Computed values

Compound, Symmetry, Case, Functional, Remark, Result
F + F system (two neutral atoms in free space), -, "lowest electronic state found, spin-unrestricted", scalar-relativistic r2SCAN, -, S² expectation value at an internuclear distance of 1.3 Å 0.00
reaction CClBr(g) → CCl(g) + Br(g), -, -, PBE0-D3(BJ)//ωB97X-D3(BJ), not checked against measurements, BDE(0 K) 2.68 eV
amorphous In-Ga-Zn oxide (In:Ga:Zn = 2:3:1), -, "O atom (bonded to 1 In and 2 Ga; 3.71 Å from the defect) at an O vacancy (charge 0; the missing O was bonded to 1 In and 2 Ga; nearest metals In at 1.4 Å, Ga at 2.0 Å, Ga at 2.5 Å, Zn at 3.5 Å and Ga at 3.5 Å)", LAK on r2SCAN geometries, such values missed their lab check; a learned potential made the glass, ¹⁷O quadrupolar coupling constant C_Q 3.33 MHz
amorphous In-Ga-Zn-O (In:Ga:Zn = 10:1:1), -, "O atom (bonded to 3 In and 1 Zn; 3.43 Å from the defect) at an O vacancy (charge +2; the missing O was bonded to 2 In and 1 Ga; nearest metals In at 2.0 Å, In at 2.2 Å, Ga at 2.3 Å, In at 3.6 Å and Zn at 3.8 Å)", HSE06 on r2SCAN geometries, such values missed their lab check; a learned potential made the glass; includes a lasting rearrangement of the glass, ¹⁷O quadrupolar coupling constant C_Q 4.72 MHz
NiSi, Pnma, "F migration by the interstitial mechanism, on the way F takes a site of Si and pushes that atom out, in the fastest direction, along [010], under 1 bar of F2, as if the solution stayed dilute and no compound formed", r2SCAN + harmonic transition-state theory, not checked against measurements, base-10 logarithm of the permeability in atoms per meter per second at 100 °C 1.1; base-10 logarithm of the permeability in atoms per meter per second at 400 °C 8.7; base-10 logarithm of the permeability in atoms per meter per second at 800 °C 12.3
the reaction Ru(C6H6)(chd)* → Ru(chd)* + C6H6* on Ru(0001) precovered with 5.0 O per nm², -, "1.59 nm² cell, chd: 1,3-cyclohexadiene", harmonic transition-state theory on r2SCAN+rVV10//rev-vdW-DF2, "the same calculation in rev-vdW-DF2 missed its lab check on clean surfaces' barriers; any barrier to entering the layer is left out; DFT didn't follow the whole path; the saddle is mainly another motion than the bond's breaking; may be too fast, as any rise to the separated fragments isn't counted", "log10(s_r) at 300 °C, with s_r the reactive sticking coefficient without blocking by the layer 0.0"
"Hf(OiPr)4 adsorbed on hydroxylated α-Al2O3(0001), with 15.3 bridging OH per nm²", -, "coverage 0.73 per nm², intact", RPBE-D3//r2SCAN+rVV10, "not checked against measurements; counts from the monomer, though the vapour can be largely dimers", ΔE_ads (negative means binding) -2.09 eV
isolated neutral Fe–Pt atom pair, -, "lowest electronic state found, head-on collision, by centre-of-mass energy", scalar-relativistic MP2, "not checked against measurements; lacks spin-orbit coupling, which matters here; far from CCSD(T), as second order isn't enough", minimum internuclear distance at a collision energy of 30 eV 1.307 Å
bare copper(111), -, "reaction RuO4 → RuO4* (between the inhibitors) at a full inhibitor layer of aniline (bound by aniline → C6H6N* + ½ H2; 5.4 per nm²), less one molecule per cell,, 1.48 nm² cell, gas at 10 Pa", transition-state theory on r2SCAN+rVV10, "not checked against measurements; from a constrained structure, not a true saddle; the adsorbed precursor is ionized, so this holds only at about one per cell; the top may be a constrained point on the way into the layer; with estimated vibrations", "Arrhenius E_a of the reaction from the adsorbed state at 250 °C 0.91 eV; log10 of the forward prefactor in s⁻¹ at 250 °C, with the adsorbed state as the initial state 12.1; lg(k/s⁻¹) for the reaction starting from the adsorbed state, 250 °C 3.3"
bare (001) surface of monoclinic HfO₂, -, "Cl atom (bonded to 2 Hf of the surface) of reacted SiMe3Cl (split into C3H9Si (on O) and Cl (on Hf)), coverage 0.95 per nm²", HSE06 ΔSCF on r2SCAN+rVV10 geometries, "not checked against measurements; the surface is metastable, as it has a lower form; other products may be lower", Cl 2p3/2 CLS w.r.t. the Si-bound Cl site of gas-phase TMSCl -0.94 eV
Si substituting for Ti at the metastable form of the coincidence interface of C54 TiSi2(001) with N-terminated TiN(111), -, "one antisite atom per 1.38 nm², matched at 7:19 surface cells, rotated by 4.2°, TiN strained by -3.1% and -3.6%, with a the shortest axis and c the longest", RPBE, "the same calculation in r2SCAN missed its lab check; an idealized interface, with no sites tried inside the TiN; the clean interface may be only metastable; the fracture surfaces are metastable; the host has moments that may be an artifact; the conductor would break within itself first", "change in work of separation per antisite atom from the Rice–Wang model, antisite on the TiSi₂ fracture surface, negative for embrittlement -1.88 eV"
pre-reaction complex of the gas-phase ligand exchange AlF₃ + SiH₂Cl₂ → AlClF₂ + SiH₂ClF, -, singlet, ωB97X-D3(BJ), -, separation of the silicon and fluorine atoms between which the reaction forms a bond 2.67 Å; MBO of the Si–F bond that forms in the reaction 0.08